Calculated properties

According to transition-state theory on rev-vdW-DF2//r²SCAN+rVV10, the reaction O-H* + Ru(dmpd)2 → O-Ru(dmpd)* + Hdmpd (Ru(dmpd)2 = bis(2,4-dimethylpentadienyl)ruthenium) at a full inhibitor layer of bis(dimethylamino)dimethylsilane (bound by SiMe2(NMe2)2 + H* → SiC4H12N* + C2H7N; 0.7 per nm²) on SiOCH model surface of methylated a-SiO2 (2.8 Si-CH3/nm², 1.4 OH/nm²) (surface cell area 1.45 nm², p = 10 Pa) (remark: not checked against measurements; a higher saddle may lie on the way; from a constrained structure, not a true saddle; one patch of a glass that a learned potential made; the slab may have a lower form; the true top may be higher; with estimated vibrations) has an activation energy for reaction out of the adsorbed state from the Arrhenius equation at 250 °C of 2.88 eV, a log k (base 10, k in s⁻¹) for the surface reaction from the adsorbed state at 250 °C of -13.3, a log10 of the reverse rate constant in s⁻¹ at 250 °C of 9.9 and a log10 γ (γ = reaction probability per collision) at 250 °C of -27.1.

According to transition-state theory on ωB97M-V//r²SCAN+rVV10, the reaction N-H* + SiMe3(NEt2) → N-SiMe3* + HNEt2 (SiMe3(NEt2) = (diethylamino)trimethylsilane) on amorphous Si3N4 with 4.3 NH2 and 4.3 NH per nm² (1.16 nm² cell, gas at 10 Pa) (remark: r2SCAN+rVV10 missed its lab check on sticking probabilities; its edge-sharing tetrahedra may be unusually reactive; one patch of a glass that a learned potential made; the slab has a lower form) has an activation energy for reaction out of the adsorbed state from the Arrhenius equation at 250 °C of 1.55 eV, a log k (base 10, k in s⁻¹) for the surface reaction from the adsorbed state at 250 °C of -4.3, a log10 of the reverse rate constant in s⁻¹ at 250 °C of -6.0 and a log10 γ (γ = reaction probability per collision) at 250 °C of -14.6.